Pd3Ga7 (space group Im-3m), holes | r2SCAN + spin-orbit coupling (remark: The undoped crystal's own electrons and holes change the coefficient by 10 μV/K or more up to 10²¹ per cm³ at 300 K, up to 10²¹ at 600 K and up to 10²¹ at 900 K, and the second set's often at heavier doping and lower temperature too. Those values hang on the overlap, and on giving electrons and holes the same relaxation time. HSE06 gives these bands no gap) | Seebeck coefficient at 600 K (doping 1e+18 per cm³): 3 μV/K | Seebeck coefficient at 600 K (doping 1e+19 per cm³): 3 μV/K | Seebeck coefficient at 600 K (doping 1e+20 per cm³): 3 μV/K | Seebeck coefficient at 600 K (doping 1e+21 per cm³): 1 μV/K
UO2F2 (space group R-3m), holes | HSE06 + spin-orbit coupling | Seebeck coefficient at 600 K (doping 1e+18 per cm³): 755 μV/K | Seebeck coefficient at 600 K (doping 1e+19 per cm³): 556 μV/K | Seebeck coefficient at 600 K (doping 1e+20 per cm³): 359 μV/K | Seebeck coefficient at 600 K (doping 1e+21 per cm³): 174 μV/K